Relaxed structures from a DFT study of these cases:
- a Ga vacancy with added 2 H near the interface of Al2O3 on GaN(0001)
- a Ga vacancy near the interface of Al2O3 on GaN(0001)

They can include metastable forms and reference structures, such as a clean host or a free molecule. Learned potentials proposed many of the starting structures, and made any amorphous part.

A periodic cell (Al52Ga74H6N75O79, charge -1), relaxed in r2SCAN:
286
Lattice="11.4785 0 0 -0.4415 11.47 0 -0.3313 -0.3754 23.6772" pbc="T T T"
N 7.863 5.502 0.039
N 0.793 10.096 0.032
N 8.742 2.463 0.105
N 2.526 4.011 0.089
N 10.955 4.794 0.116
N 6.965 8.56 0.147
N 6.541 0.181 0.224
N 0.338 1.696 0.184
N 4.751 6.27 0.16
N 1.687 7.07 0.246
N 3.907 9.373 0.185
N 10.047 7.838 0.288
N 9.152 10.893 0.279
Ga 5.16 1.49 0.674
Ga 2.16 2.199 0.703
Ga 7.357 3.743 0.672
Ga 2.545 10.633 0.74
Ga 8.301 0.74 0.846
Ga 10.476 3.019 0.762
Ga 4.314 4.477 0.752
Ga 1.223 5.252 0.799
Ga 9.58 6.01 0.8
Ga 6.556 6.757 0.768
Ga 3.486 7.58 0.811
Ga 0.344 8.366 0.828
Ga 5.672 9.837 0.819
Ga 10.965 11.346 0.789
Ga 8.686 9.088 0.882
N 5.189 1.458 2.66
N 2.115 2.218 2.669
N 10.506 2.989 2.713
N 7.399 3.743 2.671
N 4.311 4.505 2.712
N 1.231 5.28 2.739
N 9.616 6.03 2.748
N 6.534 6.801 2.726
N 3.442 7.577 2.747
N 2.544 10.638 2.702
N 10.956 11.392 2.73
N 8.29 0.709 2.771
N 0.358 8.346 2.761
N 8.727 9.105 2.802
N 5.654 9.872 2.754
Ga 3.436 0.953 3.341
Ga 5.644 3.231 3.334
Ga 6.511 0.202 3.366
Ga 0.357 1.715 3.356
Ga 8.732 2.501 3.369
Ga 2.552 3.992 3.36
Ga 10.946 4.764 3.385
Ga 7.844 5.514 3.358
Ga 4.767 6.288 3.357
Ga 1.678 7.061 3.391
Ga 10.063 7.818 3.387
Ga 6.959 8.584 3.401
Ga 3.874 9.373 3.364
Ga 0.799 10.13 3.396
Ga 9.182 10.901 3.391
N 6.523 0.204 5.312
N 3.43 0.963 5.293
N 0.354 1.719 5.308
N 8.747 2.492 5.322
N 5.649 3.246 5.292
N 2.546 4.005 5.316
N 10.949 4.77 5.335
N 7.854 5.537 5.306
N 4.766 6.309 5.307
N 1.671 7.064 5.336
N 10.067 7.829 5.333
N 6.969 8.608 5.34
N 3.875 9.377 5.308
N 0.79 10.131 5.333
N 9.187 10.904 5.332
Ga 4.319 4.52 5.932
Ga 3.442 7.591 5.947
Ga -0.084 -0.058 5.987
Ga 8.294 0.703 5.963
Ga 5.19 1.469 5.953
Ga 2.109 2.222 5.98
Ga 10.516 2.985 5.984
Ga 7.412 3.758 5.953
Ga 1.231 5.281 5.988
Ga 9.617 6.044 5.963
Ga 6.537 6.815 5.95
Ga 0.352 8.348 5.984
Ga 8.749 9.117 5.966
Ga 5.638 9.892 5.959
Ga 2.554 10.654 5.967
N -0.078 -0.056 7.921
N 8.298 0.699 7.911
N 5.182 1.48 7.894
N 2.104 2.23 7.935
N 10.527 2.985 7.94
N 7.421 3.767 7.898
N 4.317 4.539 7.873
N 9.615 6.048 7.907
N 6.552 6.839 7.89
N 3.442 7.603 7.889
N 0.355 8.347 7.928
N 8.767 9.122 7.908
N 5.64 9.909 7.901
N 2.557 10.663 7.895
N 1.225 5.29 7.954
Ga 8.746 2.481 8.542
Ga 5.642 3.261 8.509
Ga 4.779 6.328 8.492
Ga 1.686 7.095 8.546
Ga 6.984 8.645 8.514
Ga 3.865 9.398 8.543
Ga 6.518 0.232 8.557
Ga 3.427 0.957 8.598
Ga 0.357 1.693 8.641
Ga 2.573 4.007 8.558
Ga 10.914 4.781 8.585
Ga 7.854 5.553 8.56
Ga 10.075 7.825 8.553
Ga 0.806 10.137 8.629
Ga 9.207 10.909 8.575
N 5.643 3.291 10.43
N 4.807 6.348 10.412
N 6.982 8.694 10.443
N 6.501 0.282 10.503
N 3.422 0.978 10.546
N 8.747 2.49 10.477
N 2.598 4.025 10.52
N 7.829 5.557 10.517
N 1.783 7.027 10.519
N 9.959 7.761 10.496
N 3.864 9.414 10.482
N 0.835 10.123 10.497
N 9.224 10.92 10.519
N 0.35 1.688 10.626
N 10.884 4.785 10.559
H 1.171 7.77 10.872
H 10.833 8.12 10.885
Ga 1.217 5.258 11.046
Ga 10.486 2.958 11.145
Ga 7.399 3.75 11.059
Ga 4.385 4.588 11.075
Ga 6.535 6.893 11.078
Ga 3.542 7.631 11.101
Ga 8.742 9.167 11.105
Ga 5.634 9.956 11.053
Ga 8.298 0.704 11.168
Ga 5.156 1.556 11.174
Ga 2.127 2.246 11.218
Ga 2.494 10.636 11.196
Ga 9.541 6.026 11.304
Ga -0.454 11.249 11.26
H 8.321 0.662 12.703
O 6.636 7.396 12.842
O 4.83 1.975 12.944
O 7.329 3.406 12.887
O 4.777 4.798 12.917
O 1.084 5.076 12.868
O 3.906 7.501 12.899
O 9.102 8.986 12.915
O 5.378 9.976 12.877
O 1.839 2.515 13.071
O 10.385 3.033 13.081
O 9.031 6.11 13.139
O -0.212 10.793 13.092
O 2.594 10.906 13.095
O 0.186 7.873 13.505
Al 5.616 3.34 13.747
Al 8.2 7.69 13.689
Al 0.484 3.632 13.817
Al 5.333 8.358 13.812
Al 8.731 2.898 13.886
Al 4.016 6.062 13.944
Al 4.197 10.85 13.91
Al 0.817 6.399 14.021
Al 10.665 9.27 13.974
Al 1.605 -0.214 14.302
Al 2.822 2.488 14.567
O 8.645 1.323 14.75
O 2.436 6.171 14.808
O -0.326 5.197 14.851
Al 9.296 5.708 14.931
O 6.967 8.617 14.874
O 5.504 0.45 15.004
O 4.119 3.662 15.013
O 4.252 9.395 14.962
O 0.38 0.902 15.111
O 5.099 6.853 15.06
O 6.627 2.959 15.24
O 8.958 3.985 15.216
O 9.475 7.549 15.155
O 9.484 10.223 15.208
O 2.999 0.847 15.26
O 0.798 9.836 15.318
Al 10.143 0.491 15.353
O 1.344 3.219 15.412
Al 7.005 1.151 15.575
O 7.486 5.886 15.726
Al 7.995 9.618 15.941
Al 6.503 7.31 16.14
Al 7.445 4.178 16.331
Al 4.471 0.842 16.487
Al 2.397 6.466 16.549
O 7.265 11.078 16.538
Al 0.608 1.961 16.631
Al -0.188 4.995 16.635
Al 4.042 9.136 16.646
Al 4.351 3.974 16.748
O 10.324 1.349 16.879
O 2.546 8.203 16.867
Al 0.992 9.191 16.902
O 9.72 5.789 17.008
O 0.751 6.367 16.989
Al 9.591 7.577 17.024
O 7.953 8.287 17.135
O 6.132 1.407 17.198
O 3.819 2.38 17.294
O 5.92 4.489 17.419
O 5.3 8.038 17.353
O 10.79 8.849 17.425
O 3.945 10.74 17.444
O -0.099 3.49 17.537
O 3.256 5.222 17.46
O 8.494 3.775 17.808
Al 9.582 2.429 18.031
Al 7.15 0.346 18.059
O 1.502 1.392 18.122
O 1.567 9.873 18.51
Al 9.056 5.327 18.711
O 8.483 1.167 18.767
Al 3.29 2.322 18.971
O 9.697 7.218 19.028
Al 5.061 7.669 19.067
Al 10.265 9.27 19.103
Al 1.517 -0.012 19.223
Al 5.886 4.629 19.233
O 5.896 10.772 19.229
O 2.114 3.672 19.349
Al 4.075 10.649 19.34
O -0.636 10.994 19.308
Al 0.294 3.439 19.409
Al 2.922 5.312 19.385
O 3.742 8.807 19.438
O 8.68 10.102 19.358
O 10.556 2.162 19.537
O 10.697 4.934 19.495
O 4.646 6.009 19.467
O 1.68 6.639 19.494
O 3.391 0.61 19.607
Al 9.849 0.47 19.677
O 4.79 3.268 19.697
O 7.534 5.2 19.724
Al 1.938 8.443 19.659
Al -0.191 6.655 19.813
Al 7.105 9.669 19.849
O 6.491 8.077 19.94
O 0.114 8.498 20.084
O 1.568 -0.266 21.147
O 0.534 3.6 21.33
O 3.038 5.123 21.314
O 3.975 10.627 21.323
O 9.31 0.617 21.414
O 6.724 2.081 21.352
O 5.806 4.766 21.538
O 2.034 8.663 21.479
O 3.396 2.283 21.568
Al 5.231 2.935 21.565
O 8.959 3.853 21.587
O 10.794 6.321 21.566
O 7.23 9.755 21.625
Al 3.163 0.459 21.676
Al 7.603 5.13 21.657
O 8.022 6.92 21.731
O 10.022 9.262 21.744
O 4.826 7.646 21.752
Al 0.467 9.597 21.76
Al 8.346 2.127 21.891
Al 2.23 3.636 21.882
Al 10.607 4.521 21.903
Al 6.628 8.067 21.885
Al 4.475 5.897 21.97
Al 3.664 9.01 22.007
Al 9.632 7.525 22.137
Al 8.752 10.47 22.139
H -0.011 1.302 22.84
H 6.243 -0.22 22.88
H 1.349 6.721 22.903
N 3.093 0.516 23.653
N 5.26 2.871 23.652

A periodic cell (Al52Ga74H6N75O79, charge +1), relaxed in r2SCAN:
286
Lattice="11.4785 0 0 -0.4415 11.47 0 -0.3313 -0.3754 23.6772" pbc="T T T"
N 7.855 5.496 0.036
N 0.789 10.086 0.03
N 8.737 2.456 0.106
N 2.522 4.01 0.07
N 10.947 4.786 0.125
N 6.957 8.553 0.146
N 6.535 0.174 0.222
N 0.332 1.688 0.182
N 4.74 6.265 0.161
N 1.678 7.063 0.25
N 3.898 9.365 0.184
N 10.038 7.832 0.298
N 9.149 10.887 0.286
Ga 5.156 1.484 0.666
Ga 2.153 2.199 0.69
Ga 7.353 3.737 0.671
Ga 4.307 4.47 0.746
Ga 2.539 10.63 0.736
Ga 8.295 0.733 0.845
Ga 10.471 3.008 0.764
Ga 1.22 5.245 0.796
Ga 9.57 6.003 0.803
Ga 6.548 6.75 0.766
Ga 3.475 7.573 0.814
Ga 0.337 8.358 0.831
Ga 5.665 9.83 0.816
Ga 10.963 11.339 0.789
Ga 8.676 9.083 0.886
N 5.185 1.449 2.655
N 2.11 2.21 2.661
N 10.5 2.978 2.715
N 7.394 3.734 2.671
N 4.306 4.495 2.707
N 1.226 5.269 2.738
N 6.528 6.791 2.726
N 2.539 10.63 2.701
N 10.953 11.381 2.733
N 8.285 0.699 2.771
N 9.61 6.02 2.752
N 3.436 7.567 2.751
N 0.353 8.336 2.767
N 8.721 9.094 2.807
N 5.649 9.861 2.752
Ga 3.431 0.947 3.327
Ga 0.354 1.707 3.346
Ga 5.638 3.222 3.325
Ga 6.506 0.192 3.357
Ga 8.726 2.491 3.363
Ga 2.548 3.982 3.35
Ga 10.94 4.753 3.377
Ga 7.838 5.504 3.354
Ga 4.762 6.277 3.351
Ga 1.673 7.049 3.385
Ga 10.057 7.807 3.384
Ga 6.953 8.573 3.397
Ga 3.871 9.364 3.355
Ga 0.795 10.119 3.39
Ga 9.176 10.891 3.383
N 6.519 0.19 5.309
N 3.425 0.953 5.288
N 0.35 1.708 5.306
N 8.742 2.478 5.322
N 5.643 3.235 5.289
N 2.541 3.992 5.311
N 10.943 4.755 5.332
N 7.85 5.524 5.308
N 4.762 6.295 5.307
N 1.668 7.049 5.338
N 10.065 7.813 5.34
N 6.967 8.593 5.341
N 3.874 9.364 5.306
N 0.787 10.116 5.339
N 9.182 10.889 5.331
Ga 8.29 0.689 5.948
Ga 5.188 1.457 5.933
Ga 7.407 3.745 5.94
Ga 4.313 4.507 5.922
Ga 6.534 6.801 5.942
Ga 3.44 7.578 5.932
Ga 5.639 9.878 5.946
Ga 2.558 10.643 5.939
Ga 11.385 -0.067 5.96
Ga 2.105 2.213 5.965
Ga 10.51 2.973 5.972
Ga 1.224 5.263 5.972
Ga 9.612 6.025 5.955
Ga 0.349 8.328 5.965
Ga 8.745 9.101 5.957
N -0.082 -0.071 7.914
N 8.3 0.677 7.905
N 5.181 1.462 7.883
N 2.098 2.219 7.935
N 10.521 2.968 7.94
N 7.415 3.749 7.892
N 4.306 4.524 7.873
N 1.215 5.268 7.945
N 9.613 6.024 7.912
N 6.549 6.823 7.893
N 3.439 7.591 7.886
N 0.355 8.326 7.944
N 8.771 9.102 7.912
N 5.642 9.891 7.898
N 2.557 10.65 7.886
Ga 6.518 0.215 8.536
Ga 8.737 2.462 8.524
Ga 5.635 3.245 8.487
Ga 7.846 5.532 8.548
Ga 4.775 6.312 8.476
Ga 1.689 7.06 8.53
Ga 10.064 7.795 8.542
Ga 6.986 8.627 8.504
Ga 3.873 9.381 8.518
Ga 0.803 10.119 8.513
Ga 3.429 0.952 8.562
Ga 0.349 1.683 8.616
Ga 2.562 3.999 8.553
Ga 10.915 4.761 8.584
Ga 9.2 10.889 8.562
N 5.63 3.266 10.413
N 4.8 6.333 10.407
N 7.004 8.678 10.444
N 0.885 10.326 10.434
N 6.499 0.263 10.486
N 3.413 0.967 10.523
N 8.733 2.462 10.462
N 2.587 4.008 10.531
N 7.815 5.533 10.516
N 1.862 6.914 10.484
N 9.992 7.727 10.499
N 3.876 9.406 10.471
N 9.227 10.892 10.52
N 0.343 1.655 10.62
N 10.882 4.753 10.575
H 10.906 7.991 10.873
Ga 7.384 3.721 11.045
Ga 10.459 2.93 11.133
Ga 4.383 4.565 11.057
Ga 1.197 5.226 11.12
Ga 6.536 6.881 11.071
Ga 3.548 7.633 11.094
Ga 8.771 9.134 11.107
Ga 5.661 9.943 11.053
Ga 8.284 0.686 11.163
Ga 5.168 1.536 11.152
Ga 2.118 2.229 11.207
Ga 2.606 10.659 11.214
Ga -0.09 -0.173 11.318
Ga 9.526 5.987 11.292
H 8.336 0.61 12.695
O 6.635 7.409 12.833
O 4.81 1.894 12.93
O 7.299 3.338 12.863
O 4.825 4.759 12.895
O 1.072 5.045 12.941
O 3.938 7.539 12.885
O 9.153 8.947 12.924
O 5.375 10.016 12.874
O 1.809 2.435 13.051
O 10.351 2.949 13.062
O 9.038 6.118 13.137
O -0.196 10.675 13.078
O 2.576 10.83 13.095
H 1.186 8.316 13.398
O 0.377 7.813 13.575
Al 5.595 3.271 13.741
Al 8.192 7.682 13.679
Al 0.444 3.548 13.795
Al 5.352 8.407 13.815
Al 8.693 2.864 13.875
Al 4.142 6.073 13.875
Al 4.193 10.894 13.924
Al 10.575 9.252 14.121
Al 0.877 6.225 14.307
Al 1.14 11.23 14.313
Al 2.806 2.438 14.545
O 8.605 1.301 14.749
O 2.612 6.103 14.742
O 11.066 5.026 14.806
Al 9.294 5.678 14.916
O 7 8.64 14.857
O 5.49 0.471 15.037
O 4.12 3.571 14.992
O 5.155 6.876 15.042
O 4.267 9.418 14.967
O 0.355 0.855 15.115
O 9.617 7.589 15.104
O 2.985 0.783 15.229
O 6.606 2.955 15.237
O 8.89 3.973 15.185
O 0.739 9.757 15.278
O 9.451 10.256 15.25
Al 10.108 0.529 15.378
O 1.34 3.173 15.374
Al 6.985 1.167 15.611
O 7.545 5.931 15.721
Al 7.959 9.656 15.97
Al 6.529 7.331 16.142
Al 7.421 4.193 16.309
O 0.791 6.446 16.37
Al 4.455 0.847 16.515
Al 2.527 6.491 16.459
Al 0.609 1.976 16.642
Al -0.157 4.991 16.592
O 7.23 11.097 16.574
Al 4.328 3.943 16.725
Al 4.075 9.164 16.66
O 10.298 1.467 16.845
O 2.58 8.212 16.841
Al 1.006 9.169 16.897
O 9.794 5.812 16.991
Al 9.616 7.589 17.006
O 7.979 8.281 17.097
O 6.114 1.438 17.228
O 3.782 2.368 17.305
O 5.324 8.05 17.347
O 5.897 4.508 17.379
O 3.208 5.199 17.424
O 10.819 8.826 17.435
O 0.024 3.555 17.543
O 3.947 10.751 17.458
O 8.495 3.819 17.782
Al 7.113 0.366 18.098
O 1.471 1.352 18.091
Al 9.52 2.442 18.058
O 1.562 9.862 18.49
Al 9.054 5.351 18.709
O 8.468 1.173 18.779
Al 3.334 2.332 19.018
O 9.679 7.224 19.015
Al 5.062 7.672 19.068
Al 10.254 9.272 19.111
Al 1.511 -0.02 19.212
Al 5.881 4.641 19.211
O 1.612 6.634 19.339
O 8.665 10.105 19.332
O 5.88 10.775 19.254
O -0.647 10.992 19.297
Al 0.298 3.456 19.408
O 2.13 3.661 19.369
Al 2.902 5.319 19.363
O 4.625 6.008 19.414
O 3.727 8.796 19.412
Al 4.063 10.642 19.365
O 10.549 2.18 19.51
O 10.69 4.952 19.475
O 3.38 0.606 19.603
Al 1.923 8.436 19.642
Al 9.849 0.475 19.682
O 4.818 3.266 19.684
O 7.524 5.208 19.707
Al -0.231 6.664 19.844
O 6.492 8.081 19.933
Al 7.1 9.677 19.863
O 0.103 8.494 20.086
O 1.565 -0.287 21.135
O 6.726 2.076 21.344
O 0.521 3.615 21.317
O 3.009 5.166 21.287
O 3.952 10.61 21.317
O 9.314 0.616 21.412
O 3.395 2.291 21.54
O 5.79 4.774 21.527
O 2.028 8.621 21.461
Al 5.241 2.936 21.572
O 8.95 3.853 21.579
O 10.776 6.318 21.576
O 7.231 9.753 21.631
Al 3.15 0.456 21.675
Al 7.591 5.129 21.657
O 8.013 6.917 21.727
O 4.82 7.641 21.735
O 10.012 9.256 21.738
Al 0.463 9.582 21.763
Al 8.343 2.125 21.897
Al 2.224 3.651 21.858
Al 10.594 4.514 21.922
Al 6.622 8.064 21.888
Al 4.459 5.899 21.977
Al 3.649 8.994 22.01
Al 8.752 10.47 22.148
Al 9.615 7.525 22.154
H -0.023 1.293 22.838
H 6.242 -0.228 22.878
H 1.344 6.717 22.907
N 3.087 0.514 23.644
N 5.256 2.866 23.644

A periodic cell (Al52Ga74H6N75O79, charge -1), relaxed in r2SCAN:
286
Lattice="11.4785 0 0 -0.4415 11.47 0 -0.3313 -0.3754 23.6772" pbc="T T T"
N 7.863 5.5 0.037
N 0.793 10.094 0.031
N 8.742 2.459 0.102
N 2.527 4.008 0.088
N 10.955 4.791 0.112
N 6.965 8.558 0.145
N 6.54 0.178 0.224
N 0.338 1.693 0.182
N 4.75 6.267 0.157
N 1.687 7.068 0.244
N 3.908 9.371 0.185
N 10.047 7.836 0.284
N 9.152 10.89 0.277
Ga 5.16 1.488 0.673
Ga 2.16 2.197 0.701
Ga 7.358 3.74 0.67
Ga 2.545 10.63 0.74
Ga 8.301 0.737 0.843
Ga 10.476 3.016 0.758
Ga 4.315 4.476 0.75
Ga 1.223 5.25 0.795
Ga 9.579 6.008 0.796
Ga 6.556 6.754 0.766
Ga 3.486 7.577 0.81
Ga 0.344 8.363 0.825
Ga 5.672 9.834 0.819
Ga 10.965 11.343 0.787
Ga 8.686 9.085 0.879
N 5.189 1.455 2.66
N 2.116 2.215 2.668
N 10.505 2.985 2.709
N 7.399 3.74 2.667
N 4.312 4.503 2.71
N 1.232 5.277 2.735
N 9.616 6.027 2.743
N 6.533 6.799 2.723
N 3.442 7.574 2.746
N 2.544 10.635 2.703
N 10.957 11.389 2.729
N 8.29 0.706 2.768
N 0.359 8.344 2.759
N 8.726 9.102 2.798
N 5.654 9.869 2.754
Ga 3.436 0.95 3.339
Ga 5.645 3.229 3.332
Ga 6.511 0.198 3.366
Ga 0.356 1.713 3.352
Ga 8.731 2.498 3.365
Ga 2.553 3.99 3.356
Ga 10.945 4.762 3.379
Ga 7.843 5.512 3.354
Ga 4.768 6.286 3.357
Ga 1.677 7.058 3.388
Ga 10.062 7.815 3.383
Ga 6.96 8.581 3.401
Ga 3.875 9.369 3.365
Ga 0.798 10.127 3.396
Ga 9.181 10.898 3.388
N 6.522 0.199 5.312
N 3.431 0.959 5.295
N 0.354 1.718 5.305
N 8.745 2.488 5.318
N 5.649 3.243 5.29
N 2.548 4.002 5.312
N 10.949 4.765 5.326
N 7.853 5.534 5.3
N 4.766 6.308 5.307
N 1.67 7.06 5.333
N 10.067 7.825 5.325
N 6.97 8.605 5.337
N 3.874 9.374 5.312
N 0.789 10.128 5.336
N 9.187 10.902 5.329
Ga 5.193 1.468 5.95
Ga 4.321 4.519 5.93
Ga 3.439 7.586 5.949
Ga 11.39 -0.057 5.977
Ga 8.293 0.7 5.962
Ga 2.109 2.222 5.973
Ga 10.513 2.984 5.978
Ga 7.414 3.758 5.952
Ga 1.229 5.276 5.981
Ga 9.617 6.041 5.96
Ga 6.539 6.813 5.953
Ga 0.346 8.339 5.981
Ga 8.752 9.111 5.969
Ga 5.641 9.886 5.961
Ga 2.556 10.65 5.963
N -0.076 -0.053 7.923
N 8.296 0.694 7.91
N 5.183 1.478 7.893
N 2.103 2.229 7.931
N 10.523 2.978 7.934
N 7.422 3.764 7.894
N 4.32 4.538 7.871
N 1.225 5.281 7.944
N 9.617 6.036 7.89
N 6.553 6.837 7.891
N 3.435 7.598 7.894
N 0.354 8.344 7.926
N 8.772 9.123 7.9
N 5.636 9.902 7.904
N 2.551 10.662 7.904
Ga 8.741 2.478 8.542
Ga 5.646 3.263 8.507
Ga 4.782 6.329 8.495
Ga 1.675 7.082 8.545
Ga 6.998 8.641 8.523
Ga 3.868 9.387 8.543
Ga 0.794 10.126 8.548
Ga 6.517 0.224 8.556
Ga 3.431 0.964 8.585
Ga 0.353 1.704 8.629
Ga 2.577 4.008 8.551
Ga 10.909 4.779 8.579
Ga 7.862 5.555 8.566
Ga 10.065 7.806 8.619
Ga 9.201 10.9 8.575
N 5.643 3.286 10.428
N 4.794 6.356 10.415
N 6.999 8.7 10.446
N 6.489 0.272 10.503
N 3.411 0.973 10.539
N 8.741 2.476 10.477
N 2.61 4.009 10.514
N 10.884 4.771 10.544
N 7.826 5.546 10.517
N 1.759 6.998 10.519
N 10.038 7.768 10.489
N 3.853 9.406 10.488
N 0.838 10.209 10.489
N 9.225 10.917 10.519
N 0.353 1.695 10.626
H 0.516 9.306 10.843
H 0.988 7.565 10.883
Ga 1.213 5.22 11.035
Ga 10.469 2.975 11.139
Ga 7.404 3.754 11.059
Ga 4.392 4.591 11.073
Ga 6.546 6.898 11.066
Ga 3.512 7.62 11.113
Ga 8.847 9.098 11.076
Ga 5.655 9.937 11.056
Ga 8.287 0.687 11.169
Ga 5.162 1.558 11.17
Ga 2.133 2.255 11.225
Ga 2.57 10.667 11.219
Ga -0.083 -0.12 11.295
Ga 9.572 6.112 11.26
H 8.315 0.648 12.703
O 6.617 7.393 12.837
O 4.819 1.972 12.938
O 7.322 3.391 12.885
O 4.772 4.793 12.916
O 1.084 5.071 12.863
O 3.886 7.497 12.906
O 9.089 9.001 12.926
O 5.363 9.972 12.874
O 1.835 2.51 13.071
O 10.383 3.024 13.076
O 9.026 6.121 13.126
O -0.198 10.778 13.067
O 2.595 10.905 13.097
O 0.218 7.892 13.541
Al 5.613 3.335 13.745
Al 8.188 7.691 13.669
Al 0.476 3.633 13.817
Al 5.324 8.351 13.81
Al 8.728 2.9 13.882
Al 4.012 6.054 13.947
Al 4.2 10.846 13.92
Al 0.821 6.396 14.018
Al 10.638 9.253 13.967
Al 1.6 -0.207 14.311
Al 2.818 2.492 14.569
O 8.641 1.327 14.752
O -0.329 5.197 14.845
O 2.433 6.154 14.813
Al 9.291 5.716 14.905
O 6.96 8.616 14.87
O 5.5 0.455 15.004
O 4.118 3.661 15.012
O 4.248 9.392 14.965
O 0.363 0.913 15.089
O 5.093 6.85 15.06
O 9.479 7.556 15.15
O 6.623 2.961 15.242
O 8.957 3.991 15.207
O 9.486 10.225 15.207
O 2.993 0.849 15.255
O 0.811 9.864 15.336
Al 10.133 0.492 15.358
O 1.34 3.218 15.41
Al 7.002 1.155 15.578
O 7.484 5.889 15.719
Al 7.993 9.616 15.933
Al 6.501 7.31 16.135
Al 7.448 4.184 16.327
Al 4.468 0.84 16.489
O 7.266 11.079 16.532
Al 0.603 1.959 16.627
Al -0.2 4.992 16.631
Al 2.391 6.457 16.552
Al 4.037 9.13 16.649
Al 4.355 3.973 16.748
O 10.324 1.341 16.883
O 2.54 8.196 16.869
Al 0.994 9.196 16.907
O 9.714 5.792 17.009
O 0.748 6.352 16.999
Al 9.591 7.578 17.016
O 7.953 8.289 17.131
O 6.13 1.403 17.2
O 3.818 2.379 17.292
O 5.922 4.49 17.418
O 5.299 8.035 17.352
O 10.793 8.845 17.424
O 3.941 10.737 17.442
O -0.107 3.485 17.533
O 3.259 5.218 17.462
O 8.495 3.774 17.804
Al 9.582 2.429 18.031
Al 7.151 0.342 18.058
O 1.499 1.385 18.112
O 1.57 9.871 18.515
Al 9.056 5.328 18.709
O 8.482 1.165 18.766
Al 3.294 2.322 18.971
O 9.696 7.22 19.031
Al 5.062 7.666 19.066
Al 10.264 9.263 19.103
Al 1.516 -0.014 19.221
Al 5.887 4.628 19.232
O 5.895 10.768 19.226
O 2.113 3.668 19.346
Al 4.073 10.646 19.338
O -0.637 10.989 19.307
Al 0.293 3.438 19.406
Al 2.923 5.309 19.384
O 3.743 8.804 19.437
O 8.679 10.1 19.355
O 10.557 2.159 19.537
O 10.696 4.932 19.494
O 4.647 6.007 19.469
O 1.682 6.636 19.497
O 3.39 0.609 19.603
Al 9.849 0.466 19.675
O 4.791 3.267 19.694
O 7.535 5.198 19.722
Al 1.939 8.44 19.66
Al -0.19 6.653 19.811
Al 7.105 9.666 19.847
O 6.492 8.074 19.938
O 0.115 8.495 20.084
O 1.567 -0.266 21.146
O 6.724 2.078 21.35
O 0.535 3.598 21.328
O 3.039 5.119 21.313
O 3.975 10.626 21.321
O 9.31 0.614 21.412
O 5.807 4.763 21.536
O 2.035 8.662 21.479
O 3.396 2.28 21.567
Al 5.232 2.932 21.564
O 8.958 3.85 21.584
O 10.795 6.318 21.564
O 7.23 9.752 21.623
Al 3.162 0.457 21.675
Al 7.604 5.127 21.655
O 8.022 6.918 21.73
O 10.021 9.26 21.742
O 4.826 7.645 21.751
Al 0.467 9.595 21.758
Al 8.345 2.124 21.888
Al 2.23 3.633 21.881
Al 10.607 4.518 21.899
Al 6.629 8.064 21.884
Al 4.476 5.895 21.966
Al 3.664 9.009 22.006
Al 9.633 7.522 22.134
Al 8.752 10.467 22.137
H -0.01 1.298 22.838
H 6.242 -0.223 22.879
H 1.35 6.719 22.901
N 3.093 0.513 23.652
N 5.26 2.868 23.65
